First-principles data

1. MnPt$_{2}$Co$_{3}$ in C2/m: r2SCAN+rVV10 magnetic moment 1.75 μB per atom
2. CsYMnCl$_{6}$ in P$\bar{3}$1c: BEEF-vdW magnetic moment 0.56 μB per atom
3. Mn4C in Pm-3m: HSE magnetic moment 3.28 μB per atom
4. IrIn$_{2}$BiO$_{8}$ in Cmmm: r²SCAN magnetic moment 0.17 μB per atom